Simulation summary

r2SCAN+U gives orthorhombic Mn5 O12 Si1 (Cmmm, No. 65) an energy gain ΔE of the spin-spiral (SS) state vs. the lowest collinear state of 1.5 meV per magnetic atom, a spin-spiral twist rate q of 259 ° per nm, a real-space periodicity of the spiral magnetic order of 14 angstrom and a canting angle from collinear alignment of the spin spiral's closest spins that rotate relative to each other of 74 deg. DFT (r2SCAN) gives MnGeO4 (I41md) an energy gain ΔE of the spin-spiral (SS) state vs. the lowest collinear state of 2.6 meV per magnetic atom, a real-space periodicity of the spiral magnetic order of 12 angstrom, a canting angle from collinear alignment of the spin spiral's closest spins that rotate relative to each other of 44 deg and a spin-spiral twist rate q of 305 ° per nm. r2SCAN+rVV10 gives trigonal Cl6 Re1 Zn1 (P-31c, No. 163) an energy gain ΔE of the spin-spiral (SS) state vs. the lowest collinear state of 1.4 meV per magnetic atom, a spin-spiral twist rate q of 392 ° per nm, a real-space periodicity of the spiral magnetic order of 9 angstrom and a canting angle from collinear alignment of the spin spiral's closest spins that rotate relative to each other of 60 deg. DFT (r2SCAN) gives Hf6MnBi2 (P-62m) an energy gain ΔE of the spin-spiral (SS) state vs. the lowest collinear state of 0.0 meV per magnetic atom, a spin-spiral twist rate q of 0 ° per nm and a canting angle from collinear alignment of the spin spiral's closest spins that rotate relative to each other of 0.00 deg. r2SCAN+U gives orthorhombic Cu4 Fe1 In8 Mn3 O20 (Pmm2, No. 25) an energy gain ΔE of the spin-spiral (SS) state vs. the lowest collinear state of 2.2 meV per magnetic atom and a canting angle from collinear alignment of the spin spiral's closest spins that rotate relative to each other of 88 deg. r2SCAN+rVV10 gives orthorhombic In2 Mn1 Se1 Te3 (Pmm2, No. 25) an energy gain ΔE of the spin-spiral (SS) state vs. the lowest collinear state of 4.4 meV per magnetic atom, a spin-spiral twist rate q of 236 ° per nm and a real-space periodicity of the spiral magnetic order of 15 angstrom. DFT (r2SCAN) predicts that hexagonal Gd2 La6 O11 (P63/mmc, No. 194) has an energy gain ΔE of the spin-spiral (SS) state vs. the lowest collinear state of 5.5 meV per magnetic atom, a spin-spiral twist rate q of 615 ° per nm, a real-space periodicity of the spiral magnetic order of 6 angstrom and a canting angle from collinear alignment of the spin spiral's closest spins that rotate relative to each other of 60 deg. r2SCAN+U gives Mg2VO3 (Cm) an energy gain ΔE of the spin-spiral (SS) state vs. the lowest collinear state of 8.2 meV per magnetic atom and a canting angle from collinear alignment of the spin spiral's closest spins that rotate relative to each other of 79 deg. r2SCAN+U gives Ni2FeGaMo2O8 (Pmma) an energy gain ΔE of the spin-spiral (SS) state vs. the lowest collinear state of 4.2 meV per magnetic atom. DFT (r2SCAN) gives hexagonal Al1 Fe1 Mn1 (P63/mmc, No. 194) an energy gain ΔE of the spin-spiral (SS) state vs. the lowest collinear state of 0.0 meV per magnetic atom, a spin-spiral twist rate q of 0 ° per nm, a canting angle from collinear alignment of the spin spiral's closest spins that rotate relative to each other of 0.00 deg and a share of the cost of twisting the spins removed by exchange frustration of 35 %. r2SCAN+U gives orthorhombic Fe4 In2 Na1 O12 Sb1 (Pmna, No. 53) an energy gain ΔE of the spin-spiral (SS) state vs. the lowest collinear state of 12.6 meV per magnetic atom, a real-space periodicity of the spiral magnetic order of 23 angstrom, a canting angle from collinear alignment of the spin spiral's closest spins that rotate relative to each other of 63 deg and a spin-spiral twist rate q of 159 ° per nm. r2SCAN+U predicts that orthorhombic Fe1 Mg2 Mo2 O8 Sc1 (Pmma, No. 51) has an energy gain ΔE of the spin-spiral (SS) state vs. the lowest collinear state of 0.7 meV per magnetic atom, a spin-spiral twist rate q of 98 ° per nm, a real-space periodicity of the spiral magnetic order of 37 angstrom and a canting angle from collinear alignment of the spin spiral's closest spins that rotate relative to each other of 57 deg. r2SCAN+U gives monoclinic Mg1 O8 V3 (P21/c, No. 14) an energy gain ΔE of the spin-spiral (SS) state vs. the lowest collinear state of 0.0 meV per magnetic atom, a canting angle from collinear alignment of the spin spiral's closest spins that rotate relative to each other of 0.00 deg and a spin-spiral twist rate q of 0 ° per nm. r2SCAN+U predicts that orthorhombic F4 Mn1 V1 (Cmmm, No. 65) has an energy gain ΔE of the spin-spiral (SS) state vs. the lowest collinear state of 0.0 meV per magnetic atom, a spin-spiral twist rate q of 0 ° per nm, a canting angle from collinear alignment of the spin spiral's closest spins that rotate relative to each other of 0.00 deg and a share of the cost of twisting the spins removed by exchange frustration of 10 %. r2SCAN+U predicts that hexagonal Cu1 Fe1 O5 Sc2 (P63/mmc, No. 194) has an energy gain ΔE of the spin-spiral (SS) state vs. the lowest collinear state of 14.9 meV per magnetic atom, a real-space periodicity of the spiral magnetic order of 5 angstrom, a canting angle from collinear alignment of the spin spiral's closest spins that rotate relative to each other of 60 deg and a spin-spiral twist rate q of 733 ° per nm. r2SCAN+rVV10 predicts that orthorhombic Cd3 Fe2 Li5 Mn2 Rb7 Se14 (F222, No. 22) has an energy gain ΔE of the spin-spiral (SS) state vs. the lowest collinear state of 0.0 meV per magnetic atom, a canting angle from collinear alignment of the spin spiral's closest spins that rotate relative to each other of 0.00 deg and a spin-spiral twist rate q of 0 ° per nm. DFT (r2SCAN) gives orthorhombic Mn1 O3 Tc1 (Pnma, No. 62) an energy gain ΔE of the spin-spiral (SS) state vs. the lowest collinear state of 0.0 meV per magnetic atom, a spin-spiral twist rate q of 0 ° per nm, a canting angle from collinear alignment of the spin spiral's closest spins that rotate relative to each other of 0.00 deg and a share of the cost of twisting the spins removed by exchange frustration of 40 %. DFT (r2SCAN) predicts that tetragonal CuCo2O4 (copper cobaltite) (I41/amd, No. 141) has an energy gain ΔE of the spin-spiral (SS) state vs. the lowest collinear state of 1.3 meV per magnetic atom, a spin-spiral twist rate q of 342 ° per nm, a real-space periodicity of the spiral magnetic order of 11 angstrom and a canting angle from collinear alignment of the spin spiral's closest spins that rotate relative to each other of 65 deg. r2SCAN+U gives monoclinic O9 V3 Zr1 (Cc, No. 9) an energy gain ΔE of the spin-spiral (SS) state vs. the lowest collinear state of 0.0 meV per magnetic atom, a canting angle from collinear alignment of the spin spiral's closest spins that rotate relative to each other of 0.00 deg and a spin-spiral twist rate q of 0 ° per nm. DFT (r2SCAN) predicts that hexagonal Mn1 O2 Sr1 (P63mc, No. 186) has an energy gain ΔE of the spin-spiral (SS) state vs. the lowest collinear state of 4.5 meV per magnetic atom, a spin-spiral twist rate q of 678 ° per nm, a real-space periodicity of the spiral magnetic order of 5 angstrom and a canting angle from collinear alignment of the spin spiral's closest spins that rotate relative to each other of 60 deg. r2SCAN+rVV10 gives hexagonal Cr1 Nb4 Se8 (P63/mmc, No. 194) an energy gain ΔE of the spin-spiral (SS) state vs. the lowest collinear state of 0.0 meV per magnetic atom, a spin-spiral twist rate q of 0 ° per nm and a canting angle from collinear alignment of the spin spiral's closest spins that rotate relative to each other of 0.00 deg. r2SCAN+U predicts that rhombohedral Fe4 Mo5 Na9 O28 P1 (R3m, No. 160) has an energy gain ΔE of the spin-spiral (SS) state vs. the lowest collinear state of 15.4 meV per magnetic atom, a spin-spiral twist rate q of 367 ° per nm, a real-space periodicity of the spiral magnetic order of 10 angstrom and a canting angle from collinear alignment of the spin spiral's closest spins that rotate relative to each other of 60 deg. DFT (r2SCAN) predicts that Mo2Fe3Si (P4332) has an energy gain ΔE of the spin-spiral (SS) state vs. the lowest collinear state of 0.0 meV per magnetic atom, a spin-spiral twist rate q of 0 ° per nm, a canting angle from collinear alignment of the spin spiral's closest spins that rotate relative to each other of 0.00 deg and a share of the cost of twisting the spins removed by exchange frustration of 15 %. r2SCAN+U gives triclinic Al1 Fe3 Na4 O8 (P1, No. 1) an energy gain ΔE of the spin-spiral (SS) state vs. the lowest collinear state of 0.0 meV per magnetic atom, a share of the cost of twisting the spins removed by exchange frustration of 0.00 %, a canting angle from collinear alignment of the spin spiral's closest spins that rotate relative to each other of 0.00 deg and a spin-spiral twist rate q of 0 ° per nm. r2SCAN+U gives Sr3MnSbF5 (P63mc) an energy gain ΔE of the spin-spiral (SS) state vs. the lowest collinear state of 7.3 meV per magnetic atom, a spin-spiral twist rate q of 557 ° per nm, a real-space periodicity of the spiral magnetic order of 6 angstrom and a canting angle from collinear alignment of the spin spiral's closest spins that rotate relative to each other of 60 deg. r2SCAN+U+rVV10 predicts that CuFeO(OH)2F (P1) has an energy gain ΔE of the spin-spiral (SS) state vs. the lowest collinear state of 2.0 meV per magnetic atom, a spin-spiral twist rate q of 306 ° per nm and a canting angle from collinear alignment of the spin spiral's closest spins that rotate relative to each other of 66 deg. r2SCAN+U gives Li6MgNiCr6O14 (R-3) an energy gain ΔE of the spin-spiral (SS) state vs. the lowest collinear state of 0.0 meV per magnetic atom, a spin-spiral twist rate q of 0 ° per nm and a canting angle from collinear alignment of the spin spiral's closest spins that rotate relative to each other of 0.00 deg. DFT (r2SCAN) predicts that monoclinic Mn3 O8 Si1 (C2/m, No. 12) has an energy gain ΔE of the spin-spiral (SS) state vs. the lowest collinear state of 2.6 meV per magnetic atom, a spin-spiral twist rate q of 344 ° per nm, a real-space periodicity of the spiral magnetic order of 10 angstrom and a canting angle from collinear alignment of the spin spiral's closest spins that rotate relative to each other of 83 deg. DFT (r2SCAN) gives cubic Fe1 Ru2 Ti1 (Fm-3m, No. 225) an energy gain ΔE of the spin-spiral (SS) state vs. the lowest collinear state of 0.0 meV per magnetic atom, a spin-spiral twist rate q of 0 ° per nm, a canting angle from collinear alignment of the spin spiral's closest spins that rotate relative to each other of 0.00 deg and a share of the cost of twisting the spins removed by exchange frustration of 45 %. r2SCAN+U predicts that NaFeGa4O8 (Pm) has an energy gain ΔE of the spin-spiral (SS) state vs. the lowest collinear state of 3.7 meV per magnetic atom, a real-space periodicity of the spiral magnetic order of 8 angstrom, a canting angle from collinear alignment of the spin spiral's closest spins that rotate relative to each other of 46 deg and a spin-spiral twist rate q of 443 ° per nm. r2SCAN+U predicts that monoclinic Ca1 Mg9 O15 V5 (Cm, No. 8) has an energy gain ΔE of the spin-spiral (SS) state vs. the lowest collinear state of 7.1 meV per magnetic atom and a canting angle from collinear alignment of the spin spiral's closest spins that rotate relative to each other of 48 deg. r2SCAN+U gives monoclinic vanadium dioxide (P21/c, No. 14) an energy gain ΔE of the spin-spiral (SS) state vs. the lowest collinear state of 0.0 meV per magnetic atom, a spin-spiral twist rate q of 0 ° per nm, a canting angle from collinear alignment of the spin spiral's closest spins that rotate relative to each other of 0.00 deg and a share of the cost of twisting the spins removed by exchange frustration of 10 %.